Calculated properties

r²SCAN gives MnRh2 in C2/m, monoclinic (remark: not the ground state) a mean distance from the Rh site to its 12 nearest neighbours of 2.695 Å.